We ran HSE06 on interstitial H near the monoclinic ZrO$_2$(001)/amorphous SiO$_2$ interface (d = 6.8 Å from interface 2 into a-SiO$_2$, bonding: 1 O (q = +1), 1 Si (q = -1)) (remark: one site in one model; a metastable level; this method missed its lab check) and found that its Fermi level above the monoclinic ZrO$_2$ VBM at which charge states 0 and -1 have equal formation energy is 3.69 eV, its (0/-1) charge transition level below the CBM of monoclinic ZrO$_2$ is 1.51 eV, its 0/-1 CTL referenced to the VBM of amorphous SiO$_2$ is 4.30 eV and its CTL (0/-1) depth below the a-SiO$_2$ CBM is 3.17 eV.